DFT results

O-precovered Ru(0001) (0.25 ML, hcp sites, 2×2), surface Ru atom (bonded to 9 Ru, and to F of the adsorbate; 1.2 Å below the adsorbate-free surface's top heavy atom) beside intact adsorbed ClF3, θ = 0.99 nm⁻²
functional: PBEsol ΔSCF on r2SCAN+rVV10 geometries
remark: its lab check passed, but had no case like this; partly dissociated, with a bond stretched by over 18%; at best metastable, as a reacted form is lower
Ru 3d5/2 BE (vs. EF, one-point calibration to experiment): 279.87 eV
Ru 3d5/2 CLS relative to the substrate component: -0.12 eV